DFT results

Formula	Case	Theory	Remark	Zero-point energy of the transition state minus that of the reactant state, with hydrogen [eV]	Zero-point vibrational energy (ZPVE) correction to the forward barrier height, deuterium case [eV]	ΔZPE‡_rev (H) [eV]	Zero-point energy correction to the reverse barrier for deuterium [eV]	ZPE correction to ΔE$_{rxn}$ with ordinary hydrogen (protium) [eV]	ZPE correction to ΔE$_{rxn}$ with D in place of H [eV]
an O vacancy near the interface of amorphous HfO2 on amorphous InGa3Zn2O8	0.1 Å into the amorphous HfO2 from interface 2, total charge +1, reaction: H in the O vacancy → the vacancy + H on a nearby anion	DFT (r2SCAN)	one path at one site in one model; the products have a lower arrangement; only H's modes are counted; not checked against measurements	-0.029	-0.020	-0.156	-0.110	0.127	0.090
O vacancy near the interface between amorphous Al$_{2}$O$_{3}$ and bixbyite In$_{2}$O$_{3}$(001), Al$_{2}$O$_{3}$ on top	0.0 Å into the bixbyite In2O3 from interface 1, total charge +2, reaction: H in the O vacancy + H on a nearby anion → the vacancy + H2	DFT (r2SCAN)	one path at one site in one model; only H's modes are counted; not checked against measurements	-0.073	-0.052	0.031	0.022	-0.104	-0.074
trivalent silicon defect bonded to three oxygen atoms near the SiO$_{2}$/Si(001) interface in model 2	2.6 Å into the amorphous SiO2 from interface 1, total charge 0, reaction: Si-H → bare Si + H on a nearby anion	DFT (r2SCAN)	one path at one site in one model; the products have a lower arrangement; only H's modes are counted; the same calculation in HSE06 missed its lab check	-0.093	-0.066	-0.163	-0.115	0.069	0.049
an O vacancy near the interface of amorphous HfO2 on amorphous SiO2	0.6 Å into the amorphous HfO2 from interface 2, total charge +1, reaction: H in the O vacancy → the vacancy + H on a nearby anion	DFT (r2SCAN)	one path at one site in one model; an end point may not be fully relaxed; the end is hardly a minimum; more than one step, with one saddle converged; the path dips below its start; the products have a lower arrangement; only H's modes are counted, with one too many at the saddle; not checked against measurements	-0.036	-0.025	-0.038	-0.027	0.002	0.002
Si$_{4}$O$_{5}$N$_{2}$/Si(001)	Si dangling bond (backed by three Si, a model of the Pb1 centre) near the interface, 1.0 Å into the Si from interface 2, total charge 0, reaction: Si-H + H′2 → Si-H′ + HH′	DFT (r2SCAN)	one path at one site in one model; an end point may not be fully relaxed; only H's modes are counted; the same calculation in HSE06 missed its lab check	-0.101	-0.071	-0.100	-0.071	-0.001	0.000
near-interface Si dangling bond with three C neighbours in SiO$_{2}$ on the polar 4H-SiC surfaces	0.8 Å into the 4H-SiC from interface 1, the Si face, (0001), of 4H-SiC against SiO2, total charge +1, reaction: Si-H → bare Si + H in a nearby bond	DFT (r2SCAN)	one path at one site in one model; a route with other bond changes is lower; an end point may not be fully relaxed; only H's modes are counted, with one too many at the saddle; the same calculation in HSE06 missed its lab check	0.010	0.007	-0.027	-0.019	0.036	0.026
DB_Si (Ge2O back-bond configuration) near the Si$_{0.75}$Ge$_{0.25}$(001)/SiO$_{2}$/HfO$_{2}$ interface (Si$_{0.75}$Ge$_{0.25}$ at the in-plane lattice constant of Si)	0.4 Å into the Si0.75Ge0.25 from interface 4, the lower (001) face of Si0.75Ge0.25 against SiO2, total charge 0, reaction: Si• + NH3 → Si-NH2 + H	DFT (r2SCAN)	one path at one site in one model; the bonds that change differ from those named; the end was held apart, and is no minimum; the released atom ends up bonded, not free; a doubtful saddle; no saddle lies above both ends; only H's modes are counted; not checked against measurements	-0.232	-0.164	0.000	0.000	-0.232	-0.164
oxygen vacancy (V_O) close to the interface between amorphous Al$_{2}$O$_{3}$ and amorphous InGaZnO$_{4}$	0.6 Å into the amorphous Al2O3 from interface 1, total charge 0, reaction: the O vacancy + H2 → 2 H on its cations	DFT (r2SCAN)	one path at one site in one model; may include a change elsewhere in the stack; its electrons have left the vacancy; only H's modes are counted, with one too many at the saddle; not checked against measurements	-0.045	-0.032	-0.073	-0.052	0.028	0.020
non-defect Si-O bond near the interface of a-InGaZnO$_{4}$ covered by a-SiO$_{2}$	0.1 Å into the amorphous InGaZnO4 from interface 2, total charge 0, reaction: Si-O + H2O → Si-OH + H-O	DFT (r2SCAN)	one path at one site in one model; the products have a lower arrangement; only H's modes are counted, with one too many at the saddle; not checked against measurements	-0.074	-0.052	-0.056	-0.039	-0.018	-0.013
a Ge dangling bond (backed by two Si and one Ge) near the interface of SiO2 on relaxed Si0.5Ge0.5(001)	0.9 Å into the Si0.5Ge0.5 from interface 1, total charge +1, reaction: Ge-H + H on an anion → bare Ge + H2	DFT (r2SCAN)	one path at one site in one model; the reactants have a lower arrangement; only H's modes are counted; the same calculation in HSE06 missed its lab check	-0.146	-0.103	0.003	0.002	-0.149	-0.105
threefold-coordinated As with a dangling bond, bonded to one As, one Ga and one In, near the interface of Al$_{2}$O$_{3}$ on the As-terminated In$_{0.5}$Ga$_{0.5}$As(001) surface	1.4 Å into the In0.5Ga0.5As from interface 2, the lower As-terminated (001) face of In0.5Ga0.5As against Al2O3, total charge 0, reaction: As• + H2 → As-H + H	DFT (r2SCAN)	one path at one site in one model; a route with other bond changes is lower; the released atom ends up bonded, not free; the end was held apart, and is no minimum; a doubtful saddle; no saddle lies above both ends; only H's modes are counted; not checked against measurements	0.023	0.017	0.000	0.000	0.023	0.017
a Ga dangling bond (backed by three N) near the interface of SiO2 on the polar faces of Al0.25Ga0.75N	0.6 Å into the Al0.25Ga0.75N from interface 1, the metal face, (0001), of Al0.25Ga0.75N against SiO2, total charge 0, reaction: among the atoms of Ga• + HF, a step that breaks O-H and forms O-H	DFT (r2SCAN)	one path at one site in one model; a more direct path may be much lower; more than one step, with one saddle converged; the reactants have a lower arrangement; only H's modes are counted; not checked against measurements	-0.191	-0.135	-0.199	-0.141	0.007	0.005